Formula & Space group & System & Functional & Remark & Result \\
\hline
Al substituting for Ti at the coincidence interface of C54 TiSi2(001) with Ta-terminated WC-type TaN(0001) & - & most stable site, one solute atom per 1.38 nm², matched at 7:19 surface cells, rotated by 4.2°, TaN strained by -1.2% and -1.8%, with a the shortest axis and c the longest & r2SCAN & an idealized interface, with no sites tried inside the TaN; the host has moments that may be an artifact & shortest Al-Si distance from the solute 2.49 Å; shortest Al-Ta distance from the solute 2.68 Å; shortest Al-Ti distance from the solute 2.82 Å; Bader charge of the Al solute 1.23 e; Voronoi volume of the Al solute 16.5 Å³ \\
N vacancy near the interface of Si$_3$N$_4$ on the polar faces of GaN & - & 1.4 Å into the amorphous Si3N4 from interface 2, the N face, (000-1), of GaN against Si3N4, at a site bonded to 3 Si & r2SCAN & one site in one model; not converged with the cell's size; the same calculation in HSE06 missed its lab check & effective correlation energy U (charge 0) -0.99 eV \\
gas-phase reaction between MoO$_2$I$_2$ and HCHO yielding the addition product Mo(HCOO)(OH)I$_2$ & - & - & ωB97X-D3(BJ) & - & reaction entropy at 298 K and 1 bar -143.8 J/(mol K); zero-point contribution to the reaction enthalpy 10.7 kJ/mol \\
single Li atom on freestanding 1T-TiS$_2$ monolayer with two S vacancies at nearest sites on opposite faces & - & - & RPBE on r2SCAN+rVV10 geometries & not checked against measurements; the empty opening is metastable; assumes that the spin changes freely & barrier to pass through the sheet from where it lands 1.53 eV \\
β-silicon nitride & - & silver interstitial, charge -1, atom: Si with 4 N at 1.78 to 1.83 Å, 2.5 Å from the defect & r2SCAN & - & Bader charge of Si (ground state) 2.89 e; change in the Bader charge of Si (from the perfect crystal) -0.19 e \\
isolated O⁰–Pb⁰ atom pair & - & lowest electronic state found, relative to the separate atoms & scalar-relativistic ωB97M-V & not checked against measurements & interaction energy (0.2 Å apart) 10299.1 eV; interaction energy (0.25 Å apart) 6405.8 eV; interaction energy (0.3 Å apart) 4145.0 eV; interaction energy (0.35 Å apart) 2797.9 eV; interaction energy (0.4 Å apart) 1964.3 eV; interaction energy (0.45 Å apart) 1418.4 eV \\
(103)[010] symmetric tilt grain boundary in C11b WSi$_2$ & - & - & r2SCAN + Landauer transport & this method missed its lab check on pure metals' clean boundaries; sensitive to the cell, as the crystal has few channels & specific resistance 6.41 fΩ m²; mean electron reflection probability 50.1 %; Landauer conductance per area 0.07818 ×10¹⁵ S/m² \\
Al_i in amorphous La$_2$Si$_2$O$_7$ & - & mean over cells' lowest sites & DD-PBE0 on r2SCAN geometries & not checked against measurements; a learned potential made the glass & transition level above valence band (+3/+1) 5.09 eV \\
molybdenum disilicide & I4/mmm, no. 139 & 1/2[1$\bar{1}$1](110) slip, between atomic planes 2.26 Å apart & PBEsol on r2SCAN geometries & not checked against measurements & unstable stacking fault energy (relaxed only along the normal) 2384 mJ/m² \\
bare α-Al2O3(0001) & - & surface Al atom (bonded to 3 O, and to O of the adsorbate; 0.2 Å above the adsorbate-free surface's top heavy atom) beside reacted SiMe3(OH) (split into C2H7OSi (on Al and O) and CH3 (on Al)), coverage 0.73 per nm² & HSE06 ΔSCF on r2SCAN+rVV10 geometries & its lab check passed, but had no case like this; its calibration, in a metal, may not carry over; other products may be lower & core-level Al 2p3/2 binding energy (from the vacuum level of the adsorbate-free surface, calibrated to one measured line) 78.58 eV \\
one nitrogen atom incorporated on the iridium sublattice of IrAl at 4.4 Å below the Al/Ir-terminated (110) face & - & N relaxes off the site & BEEF-vdW on rescaled rev-vdW-DF2 geometries & the same calculation in rev-vdW-DF2 missed its lab check on pure metals & substitution energy (N taken from gaseous NH3 minus 3/2 H2, Ir returned to solid Ir) 3.94 eV \\
low-density amorphous InGaZnO$_4$ (4.75 g/cm³) & - & O atom (bonded to 2 In and 1 Ga; 3.16 Å from the defect) at an O vacancy (charge +2; the missing O was bonded to 2 In and 1 Zn; nearest metals In at 2.5 Å, Zn at 2.6 Å, In at 2.7 Å, Ga at 3.3 Å and Ga at 3.6 Å) & HSE06 on r2SCAN geometries & such values missed their lab check; a learned potential made the glass; the structure isn't a minimum in HSE06; includes a lasting rearrangement of the glass & quadrupole coupling C_Q of ¹⁷O 5.62 MHz \\